Simulation summary

Calculations on WIrPt [Imm2] with isotropic Eliashberg theory in r²SCAN yield an isotropic Eliashberg T_c (r2SCAN) of 1.2 K.
Calculations on MoZn2 [P63/mmc] with isotropic Eliashberg theory in r²SCAN yield an isotropic Eliashberg T_c (r2SCAN) of 1.9 K.